When a sheet of TaMoSe4 in Pmmn (2 layers) is calculated with PBE+D3(BJ), the DOS near E_F (about ±0.2 eV) is 0.585 states/eV per atom.

We ran PBE on the (0 0 1) surface of NaCl-type hafnium carbide (6.9 Å film) and found that its DOS near E_F (about ±0.2 eV) is 0.166 states/eV per atom.

When the (112̄0) surface of hexagonal ordered TiSe₀.₅S₀.₅ in P6̄m2, no. 187 (8.2 Å film) is calculated with r²SCAN, the DOS near E_F (about ±0.2 eV) is 0.840 states/eV per atom.

We ran PBEsol on the (0 1 0) surface of orthorhombic CoPtGeSi in Pmc2₁, no. 26 (18.1 Å film) and found that its DOS near E_F (about ±0.2 eV) is 0.323 states/eV per atom.

We ran PBEsol on the (11-20) surface of ZrTiVN3 in P3m1 (7.6 Å film) and found that its DOS near E_F (about ±0.2 eV) is 0.586 states/eV per atom.

We ran r²SCAN on the (1 0 0) surface of FeB-type titanium monosilicide (13.1 Å film) and found that its DOS near E_F (about ±0.2 eV) is 0.465 states/eV per atom.

We ran PBE on the (0001) surface of dhcp aluminum (16.5 Å film) and found that its DOS near E_F (about ±0.2 eV) is 0.427 states/eV per atom.

We ran PBE on L10 MnGa in P4/mmm and found that its DOS near E_F (about ±0.2 eV) is 0.460 states/eV per atom, its mean Fermi velocity ⟨v_F⟩ is 5.247 10⁵ m/s, its spin polarization near E_F is -26.00 % and its maximum spin magnetic moment on a single atom is 2.464 Bohr magnetons.